DFT-PBE run on BaSrTi2O6 in I4mm, +2.4% biaxial strain in the (001) plane, other dimensions held finished: hole effective mass m_h* harmonically averaged over directions = 1.237 m₀, strain-induced change in total energy = 16.18 meV atom⁻¹, mean in-plane stress (negative in compression) = 7.869 GPa
rev-vdW-DF2 run on monoclinic ZrHfO4 in P21/m (remark: doubtful) finished: hole effective mass m_h* harmonically averaged over directions = 1.420 m₀
DFT-PBE run on Ag2GaAlTe4 in I-4 finished: hole effective mass m_h* harmonically averaged over directions = 0.161 m₀
WC run on TiBr2, sheet, on the lattice of ZrBr2 (remark: doubtful: the gap is so narrow that the bands may be inverted) finished: hole effective mass m_h* harmonically averaged over directions = 2.712 m₀
WC run on hexagonal PbS in P63/mmc finished: hole effective mass m_h* harmonically averaged over directions = 0.277 m₀ [experiment: PbS (Fm-3m): hole mass = 0.1 m_e]
DFT-PBE run on cubic TaBiPb2O6 in Fm-3m finished: hole effective mass m_h* harmonically averaged over directions = 0.319 m₀
r2SCAN+D3(BJ) run on rhombohedral Al2PAs in R3m finished: hole effective mass m_h* harmonically averaged over directions = 0.311 m₀
DFT (LDA) run on In6WO12 in R-3, +4.5% biaxial strain in the (0001) plane finished: hole effective mass m_h* harmonically averaged over directions = 4.149 m₀
DFT-PBE run on Ge2CO6 in C222, on the lattice of Si2CO6 (remark: doubtful) finished: hole effective mass m_h* harmonically averaged over directions = 2.946 m₀
DFT-PBE run on monoclinic Al3YO6 in C2/m, -1.2% biaxial strain parallel to (001) (remark: doubtful) finished: hole effective mass m_h* harmonically averaged over directions = 1.662 m₀
DFT-r2SCAN run on monoclinic NbTaY2O8 in P2, pressurized to 12 GPa finished: hole effective mass m_h* harmonically averaged over directions = 1.836 m₀
DFT-PBEsol run on orthorhombic Cs2Se3 in Cmc21 finished: hole effective mass m_h* harmonically averaged over directions = 1.590 m₀, G_VRH = 7.18 GPa, E_Hill = 18.04 GPa, VRH Poisson's ratio = 0.256, longitudinal sound velocity v_l (polycrystalline) = 2.173 km s⁻¹
r2SCAN+D4 run on wurtzite AlSb in P63mc finished: hole effective mass m_h* harmonically averaged over directions = 0.244 m₀ [experiment: AlSb (F-43m): hole mass = 0.4 m_e (mean value)]
DFT (LDA) run on monoclinic W2AlCuO8 in P2 (remark: doubtful) finished: hole effective mass m_h* harmonically averaged over directions = 1.681 m₀
rev-vdW-DF2 run on monoclinic SbB5N6 in Cm finished: hole effective mass m_h* harmonically averaged over directions = 1.250 m₀
DFT-r2SCAN run on monoclinic MnSe2O6 in P21/c, ε_[001] = -1.5%, uniaxial (remark: doubtful) finished: hole effective mass m_h* harmonically averaged over directions = 2.793 m₀
DFT-PBE run on CdHgIn2Al2O8 in Pm, -2.4% biaxial strain in the (001) plane, other dimensions held (remark: doubtful) finished: hole effective mass m_h* harmonically averaged over directions = 2.282 m₀
DFT-PBE run on tetragonal PbBaO2 in P4/mmm finished: hole effective mass m_h* harmonically averaged over directions = 0.209 m₀, G_VRH = 38.51 GPa, E_Hill = 99.04 GPa, single-crystal elastic constant C11 = 123.7 GPa, single-crystal elastic constant C12 = 56.97 GPa
optB88-vdW run on α-Bi2SeO5 finished: hole effective mass m_h* harmonically averaged over directions = 1.617 m₀
AM05 run on rhombohedral Au3AgO2 in R-3m finished: hole effective mass m_h* harmonically averaged over directions = 0.344 m₀, G_VRH = 9.82 GPa, E_Hill = 28.40 GPa, single-crystal elastic constant C11 = 125.3 GPa, single-crystal elastic constant C12 = 74.99 GPa
DFT-PBEsol run on SnSi3O8 in P1, on the lattice of Si3GeO8 (remark: doubtful) finished: hole effective mass m_h* harmonically averaged over directions = 3.555 m₀
GLLB-SC run on monoclinic Ge4SSe2Te in Pm, ε_[010] = +1.5%, uniaxial finished: hole effective mass m_h* harmonically averaged over directions = 0.344 m₀
GFN1-xTB (tight binding) run on Cu4ICl3 in P-43m, -3% biaxial strain in the (111) plane finished: hole effective mass m_h* harmonically averaged over directions = 1.841 m₀, strain-induced change in total energy = 10.24 meV atom⁻¹, mean in-plane stress (negative in compression) = -2.345 GPa
DFT-PBE run on Cd4ZnTe5 in Imm2, -1.5% biaxial strain in the (001) plane finished: hole effective mass m_h* harmonically averaged over directions = 0.144 m₀, strain-induced change in total energy = 2.079 meV atom⁻¹, mean in-plane stress (negative in compression) = -0.646 GPa